Computed values

Compound; Case; Theory; Br–Si interatomic distance (4 closest Si neighbours) [Å]; Force constant k of the Br–Si stretch (4 nearest Si atoms) [eV/Å²]
3C-SiC; Br_C, defect charge of +1; r²SCAN; 2.37; 4.0